First-principles data

When Ru on Al's site in InAlP2 (P-4m2) is calculated with HSE06, the nearest-neighbour distance dNN of Ru (neighbour: P), charge -2 is 2.35 angstrom and the off-center displacement of Ru (charge state -2) is 0.00 angstrom.